When gaseous MoMeCl4 (name: tetrachloro(methyl)molybdenum) is calculated with ωB97M-V//ωB97X-D3(BJ), the Mo(4d) character of the hole left by vertical ionisation is 64 %, the Cl(3p) character of the hole left by vertical ionisation is 32 % and the √⟨r²⟩ of the orbital emptied upon vertical ionization is 1.7 angstrom.
We ran ωB97M-V//ωB97X-D3(BJ) on gaseous Mo(NtBu)Me (name: (tert-butylimido)(methyl)molybdenum) and found that its Mo(4d) character of the hole left by vertical ionisation is 46 %, its Mo(5s) character of the hole left by vertical ionisation is 39 %, its N(2p) character of the hole left by vertical ionisation is 7 % and its √⟨r²⟩ of the orbital emptied upon vertical ionization is 1.7 angstrom.
When gaseous MoF3Cl2 (name: dichlorotrifluoromolybdenum) is calculated with ωB97M-V//ωB97X-D3(BJ), the Mo(4d) character of the hole left by vertical ionisation is 57 %, the Cl(3p) character of the hole left by vertical ionisation is 27 %, the F(2p) character of the hole left by vertical ionisation is 11 %, the ionized-orbital character not attributable to occupied free-atom shells (vertical ionization) is 4 % and the √⟨r²⟩ of the orbital emptied upon vertical ionization is 1.6 angstrom.
We ran ωB97M-V//ωB97X-D3(BJ) on gaseous MoMeCl2 (name: dichloro(methyl)molybdenum) and found that its Mo(4d) character of the hole left by vertical ionisation is 70 %, its Cl(3p) character of the hole left by vertical ionisation is 27 % and its √⟨r²⟩ of the orbital emptied upon vertical ionization is 1.6 angstrom.
We ran ωB97M-V//ωB97X-D3(BJ) on gaseous MoOF3 (name: trifluorooxomolybdenum) and found that its Mo(4d) character of the hole left by vertical ionisation is 66 %, its F(2p) character of the hole left by vertical ionisation is 24 %, its O(2p) character of the hole left by vertical ionisation is 4 %, its ionized-orbital character not attributable to occupied free-atom shells (vertical ionization) is 6 % and its √⟨r²⟩ of the orbital emptied upon vertical ionization is 1.3 angstrom.
We ran ωB97M-V//ωB97X-D3(BJ) on gaseous MoCp(allyl) (name: (allyl)(cyclopentadienyl)molybdenum) (remark: a ground state's spin is unsure) and found that its Mo(4d) character of the hole left by vertical ionisation is 70 %, its C(2p) character of the hole left by vertical ionisation is 27 % and its √⟨r²⟩ of the orbital emptied upon vertical ionization is 1.6 angstrom.
We ran ωB97M-V//ωB97X-D3(BJ) on gaseous Mo(PhEt)2 (name: bis(ethylbenzene)molybdenum) and found that its Mo(4d) character of the hole left by vertical ionisation is 84 %, its H(1s) character of the hole left by vertical ionisation is 4 %, its Mo(5s) character of the hole left by vertical ionisation is 4 % and its √⟨r²⟩ of the orbital emptied upon vertical ionization is 1.6 angstrom.
When gaseous MoCl4(OtBu) (name: (tert-butoxo)tetrachloromolybdenum) is calculated with ωB97M-V//ωB97X-D3(BJ), the Mo(4d) character of the hole left by vertical ionisation is 62 %, the Cl(3p) character of the hole left by vertical ionisation is 35 % and the √⟨r²⟩ of the orbital emptied upon vertical ionization is 1.7 angstrom.
We ran ωB97M-V//ωB97X-D3(BJ) on gaseous MoCl(OMe) (name: chloro(methoxo)molybdenum) and found that its Mo(4d) character of the hole left by vertical ionisation is 51 %, its Mo(5s) character of the hole left by vertical ionisation is 23 %, its O(2p) character of the hole left by vertical ionisation is 13 %, its Cl(3p) character of the hole left by vertical ionisation is 6 %, its ionized-orbital character not attributable to occupied free-atom shells (vertical ionization) is 6 % and its √⟨r²⟩ of the orbital emptied upon vertical ionization is 1.6 angstrom.
We ran ωB97M-V//ωB97X-D3(BJ) on gaseous MoCl3 (name: molybdenum trichloride) and found that its Mo(4d) character of the hole left by vertical ionisation is 70 %, its Cl(3p) character of the hole left by vertical ionisation is 28 % and its √⟨r²⟩ of the orbital emptied upon vertical ionization is 1.6 angstrom.
When gaseous Mo(SiMe3)F5 (name: pentafluoro(trimethylsilyl)molybdenum) is calculated with ωB97M-V//ωB97X-D3(BJ), the Mo(4d) character of the hole left by vertical ionisation is 44 %, the F(2p) character of the hole left by vertical ionisation is 20 %, the Si(3p) character of the hole left by vertical ionisation is 16 %, the C(2p) character of the hole left by vertical ionisation is 8 %, the ionized-orbital character not attributable to occupied free-atom shells (vertical ionization) is 6 % and the √⟨r²⟩ of the orbital emptied upon vertical ionization is 1.8 angstrom.
When gaseous MoMe(CO)2 (name: dicarbonyl(methyl)molybdenum) is calculated with ωB97M-V//ωB97X-D3(BJ), the Mo(4d) character of the hole left by vertical ionisation is 69 %, the O(2p) character of the hole left by vertical ionisation is 14 %, the C(2p) character of the hole left by vertical ionisation is 11 % and the √⟨r²⟩ of the orbital emptied upon vertical ionization is 1.7 angstrom.
We ran ωB97M-V//ωB97X-D3(BJ) on gaseous Mo(CO)4(PF3) (name: tetracarbonyl(trifluorophosphine)molybdenum) and found that its Mo(4d) character of the hole left by vertical ionisation is 68 %, its O(2p) character of the hole left by vertical ionisation is 19 %, its C(2p) character of the hole left by vertical ionisation is 11 % and its √⟨r²⟩ of the orbital emptied upon vertical ionization is 1.8 angstrom.
We ran ωB97M-V//ωB97X-D3(BJ) on gaseous Mo(OH)4 (name: tetrahydroxomolybdenum) and found that its Mo(4d) character of the hole left by vertical ionisation is 67 %, its O(2p) character of the hole left by vertical ionisation is 24 %, its ionized-orbital character not attributable to occupied free-atom shells (vertical ionization) is 5 % and its √⟨r²⟩ of the orbital emptied upon vertical ionization is 1.4 angstrom.
When gaseous Mo(EtCp)2H (name: bis(ethylcyclopentadienyl)hydridomolybdenum) is calculated with ωB97M-V//ωB97X-D3(BJ), the Mo(4d) character of the hole left by vertical ionisation is 76 %, the C(2p) character of the hole left by vertical ionisation is 22 % and the √⟨r²⟩ of the orbital emptied upon vertical ionization is 1.6 angstrom.
When gaseous MoCl2(CO)2 (name: dicarbonyldichloromolybdenum) is calculated with ωB97M-V//ωB97X-D3(BJ), the Mo(4d) character of the hole left by vertical ionisation is 46 %, the Cl(3p) character of the hole left by vertical ionisation is 26 %, the C(2p) character of the hole left by vertical ionisation is 12 %, the O(2p) character of the hole left by vertical ionisation is 12 % and the √⟨r²⟩ of the orbital emptied upon vertical ionization is 1.9 angstrom.